Simulation summary

PBEsol run on TiN(001)/amorphous ZrO2/TiN(001) MIM structure, interface ID: 2 (remark: one small model of the interface; the same calculation in HSE06 failed its lab check on electron barriers) finished: hole barrier Φ_h (E_F to oxide VBM) = 2.94 eV
LAK run on a stack of monoclinic HfO2(010) between W(110) electrodes, interface 2 (remark: one small model of the interface; the same calculation in HSE06 failed its lab check on electron barriers) finished: hole barrier Φ_h (E_F to oxide VBM) = 3.21 eV
PBEsol run on a stack of amorphous Ta2O5 between TiN(001) electrodes, interface 2 (remark: one small model of the interface; the same calculation in HSE06 failed its lab check on electron barriers) finished: hole barrier Φ_h (E_F to oxide VBM) = 2.69 eV
r2SCAN run on stack of monoclinic HfO2(010) between TiN(001) electrodes with 7.5 more O per nm², interface ID: 1 (remark: one small model of the interface; the same calculation in HSE06 failed its lab check on electron barriers) finished: hole barrier Φ_h (E_F to oxide VBM) = 2.65 eV